formula  space group  method  calculated band gap [eV]
VCoNiAl  F-43m  r²SCAN  0.00
ZrH2S  Pmmn  r²SCAN  0.00
Ca3AsBr3  Pm-3m  HSE  2.49
K2(ClF4)(HF2)  P-1  r²SCAN  4.22